Computed values

Task: estimate the optPBE-vdW result for CsCuSe in Cmcm (-1.2% uniaxial strain along [100]) (remark: without LO-TO splitting).
Answer: top optical phonon 309 cm-1

Q: What does HSE12 give for monoclinic Zn2ScPd2 in C2/m, monoclinic (lattice parameters set to Mg2ScPd2 values) (remark: without LO-TO splitting)?
A: The top optical phonon is 189 cm-1.

Task: estimate the DFT-r2SCAN result for ZnAs in Pbca (remark: without LO-TO splitting).
Answer: top optical phonon 260 cm-1

Q: What does DFT-PBEsol give for orthorhombic AgBF4 in Cmcm, orthorhombic (remark: without LO-TO splitting)?
A: The top optical phonon is 1049 cm-1.

Task: estimate the DFT-r2SCAN result for orthorhombic Ti4Ni3Cu in Pmmm, orthorhombic (remark: without LO-TO splitting).
Answer: top optical phonon 283 cm-1

Q: What does DFT-PBEsol give for cubic OsPdP in F-43m, cubic (lattice parameters set to OsPdAs values) (remark: without LO-TO splitting)?
A: The top optical phonon is 268 cm-1.

Task: estimate the DFT-PBEsol result for cubic BeO2 in Pa-3, cubic (remark: without LO-TO splitting).
Answer: top optical phonon 939 cm-1

Q: What does DFT-r2SCAN give for rhombohedral RbInO2 in R3m, rhombohedral (remark: without LO-TO splitting)?
A: The top optical phonon is 480 cm-1.

Task: estimate the DFT-PBEsol result for tetragonal Hf5Hg in P4/mmm, tetragonal (remark: without LO-TO splitting).
Answer: top optical phonon 140 cm-1

Q: What does DFT-r2SCAN give for monoclinic CsKLi2ZrSe4 in P2, monoclinic (uniaxial strain ∥ [100]: -1%) (remark: without LO-TO splitting)?
A: The top optical phonon is 408 cm-1.

Task: estimate the DFT-PBEsol result for tetragonal Rb2YbCl4 in I4/mmm, tetragonal (remark: without LO-TO splitting).
Answer: top optical phonon 261 cm-1

Q: What does DFT-r2SCAN give for orthorhombic TaNbTi in Imma, orthorhombic (remark: without LO-TO splitting)?
A: The top optical phonon is 360 cm-1.

Task: estimate the DFT-PBEsol result for orthorhombic Y2Fe4Si3Ge in Amm2, orthorhombic ((001)-plane biaxial strain: +2.4%) (remark: without LO-TO splitting).
Answer: top optical phonon 416 cm-1

Q: What does DFT-r2SCAN give for tetragonal Ta2Mo in P4/nmm, tetragonal (remark: without LO-TO splitting)?
A: The top optical phonon is 245 cm-1.

Task: estimate the DFT-r2SCAN result for MgCd5S6 in P3m1 (remark: without LO-TO splitting).
Answer: top optical phonon 369 cm-1

Task: estimate the DFT-PBEsol result for stannite CuZn2InS4 in I-42m (remark: without LO-TO splitting).
Answer: top optical phonon 335 cm-1